Calculated properties

One H2 molecule in amorphous phase of Al2SiO5 (min.-energy site, 1 cell, d(center–nearest atom) = 2.37 Å in pristine glass, min. contact d(H···O) = 2.27 Å) was studied in r2SCAN+rVV10 (remark: not checked against measurements; a learned potential made the glass), where its E(host + dissolved gas) − E(host) − E(free gas) equals -0.20 eV and its zero-point vibrational energy (ZPVE) correction to the solution energy equals 0.12 eV.
Within optB86b-vdW on r2SCAN geometries, a rhodium-on-aluminum substitution (Rh_Al) in NiAl [Pm-3m] (remark: not checked against measurements) is found to have a heat of solution of rhodium (references: bulk Rh and bulk Al) of 1.17 eV.
Within r2SCAN on r2SCAN+rVV10 geometries, one Cl2 molecule in hydrogenated a-SiC containing 42 atom % H (Si40C44H60 supercell) (min.-energy site, 1 cell, d(center–nearest atom) = 2.17 Å in pristine glass, min. contact d(Cl···H) = 1.90 Å) (remark: not checked against measurements; the glass is a bond-switching model; for the intact gas, which may also react with the glass) is found to have an E(host + dissolved gas) − E(host) − E(free gas) of 0.22 eV.
One Ne atom in Si27C18O45H54 supercell representing low-k OSG (SiCOH) with 2 terminal methyls per 3 Si (min.-energy site, 1 cell, d(center–nearest atom) = 2.84 Å in pristine glass, min. contact d(Ne···H) = 2.85 Å) was studied in r2SCAN+rVV10 (remark: not checked against measurements; the glass is a bond-switching model), where its E(host + dissolved gas) − E(host) − E(free gas) equals -0.15 eV and its zero-point vibrational energy (ZPVE) correction to the solution energy equals 0.01 eV.
A silicon-on-aluminum substitution (Si_Al) in RuAl [Pm-3m] was studied in RPBE on r2SCAN geometries (remark: not checked against measurements), where its heat of solution of silicon (references: bulk Si and bulk Al) equals -0.36 eV.
Within PBEsol on r2SCAN geometries, Cu_i in amorphous W2N (largest-void insertion with ionic relaxation, mean of the per-site values) (remark: not checked against measurements; a learned potential made the glass; the glass settled further at some sites) is found to have a solution energy with bulk copper as the reference state of 0.68 eV.
Within PBE0-D3(BJ) on r2SCAN+rVV10 geometries, one Kr atom in amorphous phase of Si2N2O (min.-energy site, 1 cell, d(center–nearest atom) = 2.52 Å in pristine glass, min. contact d(Kr···O) = 2.74 Å) (remark: not checked against measurements; a learned potential made the glass) is found to have an E(host + dissolved gas) − E(host) − E(free gas) of 0.91 eV.
Within DD-PBE0 on r2SCAN geometries, Mo_i in amorphous HfAl2O5 (charge 0 e, most stable site in each amorphous cell, cell-averaged) (remark: not checked against measurements; a learned potential made the glass; the glass settled further in some cells) is found to have a solution energy referenced to the isolated Mo atom of -0.73 eV.
One N2 molecule in normal-density amorphous SiO2 generated by bond switching (min.-energy site, 1 cell, d(center–nearest atom) = 3.13 Å in pristine glass, min. contact d(N···O) = 3.05 Å) was studied in r2SCAN on r2SCAN+rVV10 geometries (remark: not checked against measurements; the glass is a bond-switching model), where its E(host + dissolved gas) − E(host) − E(free gas) equals -0.06 eV.
A cobalt-on-silicon substitution (Co_Si) in NiSi [Pnma] was studied in optB86b-vdW on r2SCAN geometries (remark: not checked against measurements), where its heat of solution of cobalt (references: bulk Co and bulk Si) equals 1.81 eV.
A ruthenium-on-molybdenum substitution (Ru_Mo) in Mo2N [I41/amd] (rich limits from the elemental reference phases or the onset of spontaneous vacancy formation, neglecting secondary compound phases) was studied in PBEsol on r2SCAN geometries (remark: not checked against measurements; the host's order may not be its lowest; the perfect host can distort, which makes this less sure; may not be converged with the cell's size), where its solution energy of Ru under Mo-rich conditions, relative to bulk Ru equals 0.49 eV and its solution energy of Ru under N-rich conditions, relative to bulk Ru equals 0.19 eV.
One NO molecule in hydrogenated amorphous silicon carbonitride (SiCN:H) with 39% H (modelled as Si36N22C28H54) (at one cell's lowest site, centred 2.24 Å from the nearest atom of the undisturbed glass, closest contact N to H 2.24 Å) was studied in rev-vdW-DF2 on r2SCAN+rVV10 geometries (remark: not checked against measurements; the glass is a bond-switching model; the search can miss sites where the gas takes an electron or reacts), where its E(host + dissolved gas) − E(host) − E(free gas) equals -0.28 eV.
Within r2SCAN+rVV10 on r2SCAN geometries, an added La atom in hydrogenated amorphous silicon carbide with 42% H (SiC:H) (charge 0 e, most stable site in each amorphous cell, cell-averaged) (remark: not checked against measurements; the glass is a bond-switching model; charge or spin leaves the guest in some cells; the glass settled further in some cells) is found to have a solution energy with bulk lanthanum as the reference state of 0.50 eV and a solution energy referenced to the isolated La atom of -3.72 eV.
Within RPBE on rescaled r2SCAN geometries, N bound to the Ti vacancy in TiAl3 [I4/mmm] (N with 4 Al and 1 Ti neighbors, incl. vacancy formation, μ_N from NH3 with H2 released, μ_Ti from pure Ti) (remark: not checked against measurements) is found to have a solution energy E_sol excluding zero-point energy of 2.75 eV and a ΔE_sol (with r2SCAN ZPE correction) of 2.32 eV.
Ru on C's site in Mo2C [Pbcn] was studied in RPBE on r2SCAN geometries (remark: not checked against measurements), where its solution energy of Ru relative to bulk Ru and diamond equals 5.01 eV.
Within PBEsol on r2SCAN geometries, Ni on Zr's site in ZrN [Fm-3m] (rich limits set by the pure elements or spontaneous vacancies, ignoring other compounds) (remark: not checked against measurements) is found to have a solution energy of Ni under Zr-rich conditions, relative to bulk Ni of 3.65 eV and a solution energy of Ni under N-rich conditions, relative to bulk Ni of 0.68 eV.
Within PBE0-D3(BJ) on r2SCAN+rVV10 geometries, one NH3 molecule in a-Si:H with 10 at.% H (H12Si108 model) (min.-energy site, 1 cell, d(center–nearest atom) = 2.37 Å in pristine glass, min. contact d(N···Si) = 2.13 Å) (remark: not checked against measurements; a learned potential made the glass) is found to have an E(host + dissolved gas) − E(host) − E(free gas) of -0.25 eV.
One CH4 molecule in B/P co-doped amorphous silica (3 B and 2 P per 14 Si, Si28B6P4O75 supercell) (min.-energy site, 1 cell, d(center–nearest atom) = 2.97 Å in pristine glass, min. contact d(H···O) = 2.52 Å) was studied in r2SCAN on r2SCAN+rVV10 geometries (remark: not checked against measurements; the glass is a bond-switching model), where its E(host + dissolved gas) − E(host) − E(free gas) equals 0.00 eV.
Within r2SCAN+rVV10, one H2O molecule in amorphous phase of Al3O3N (min.-energy site, 1 cell, d(center–nearest atom) = 1.6 Å in pristine glass, min. contact d(H···O) = 1.52 Å) (remark: not checked against measurements; a learned potential made the glass; bonds of the glass change; for the intact gas, which may also react with the glass) is found to have an E(host + dissolved gas) − E(host) − E(free gas) of 0.29 eV and a zero-point vibrational energy (ZPVE) correction to the solution energy of 0.13 eV.
sp²-bonded a-BN with one extra Ca atom (q = +2, EF = Eg/2 above the VBM, average of the lowest-energy sites of all cells) was studied in DD-PBE0 on r2SCAN geometries (remark: not checked against measurements; the glass is a bond-switching model; the glass settled further in some cells; this method may prefer other sites), where its solution energy referenced to the isolated Ca atom equals -3.77 eV.
Within DFT (r2SCAN), an interstitial La atom in hydrogenated amorphous silicon containing 10 at.% hydrogen (q = +3, EF = Eg/2 above the VBM, average of the lowest-energy sites of all cells) (remark: not checked against measurements; a learned potential made the glass; the glass settled further in some cells) is found to have a solution energy with bulk lanthanum as the reference state of -0.92 eV and a solution energy referenced to the isolated La atom of -4.85 eV.
C bound to the Al vacancy in TiAl [P4/mmm] (C with 4 Ti and 1 Al neighbors, incl. vacancy formation, μ_C from CH4 with H2 released, μ_Al from pure Al) was studied in RPBE on rescaled r2SCAN geometries (remark: not checked against measurements; run without spin, though r2SCAN would give the crystal moments), where its solution energy E_sol excluding zero-point energy equals 3.30 eV and its ΔE_sol (with r2SCAN ZPE correction) equals 2.76 eV.
Within r2SCAN+rVV10 on rescaled r2SCAN geometries, I bound to the Sc vacancy in Al3Sc [Pm-3m] (I coordinated by 3 Sc and 9 Al, one Al displaced from its site onto the Sc sublattice, vacancy formation energy included, I from HI with H2 as by-product, removed Sc referenced to elemental Sc) (remark: not checked against measurements) is found to have a solution energy E_sol excluding zero-point energy of 5.44 eV and a ΔE_sol (with r2SCAN ZPE correction) of 5.45 eV.
Within PBEsol on r2SCAN geometries, Y_i in amorphous InGaZnO4 (q = +3, EF = Eg/2 above the VBM, average of the lowest-energy sites of all cells) (remark: not checked against measurements; a learned potential made the glass) is found to have a solution energy with bulk yttrium as the reference state of -8.27 eV and a solution energy referenced to the isolated Y atom of -12.88 eV.